Simulation summary

compound	symmetry	case	functional	lattice constant a [Å]	lattice constant c [Å]	mean distance from the doped site to its 4 nearest neighbours [Å]	change in volume per atom [%]
wurtzite AlP	P63mc	Ge substituting for Al, 1 in 18	PBEsol	3.875	6.303	2.396	0.083